Within DFT (r2SCAN), interstitial hydrogen near the interface of a pseudomorphic Si0.5Ge0.5 layer on Si(001) (depth 7.4 Å in Si0.5Ge0.5 from interface 1, 1 Ge + 1 Si neighbours for q = +1, 1 Si for q = -1) (remark: one site in one model; a metastable level in HSE06; the same calculation in HSE06 missed its lab check) is found to have a thermodynamic charge transition level ε(+1/0) referenced to the Si0.5Ge0.5 valence band maximum of 0.25 eV.
V_O near the interface of SiO2 on Si0.5Ge0.5(001), Si0.5Ge0.5 lattice-matched in plane to Si (4.5 Å from interface 2 in a-SiO2, coordinated by 2 Si) was studied in TASK (remark: one site in one model; one charge is only metastable; the same calculation in HSE06 missed its lab check), where its thermodynamic charge transition level ε(+1/0) referenced to the Si0.5Ge0.5 valence band maximum equals -3.16 eV.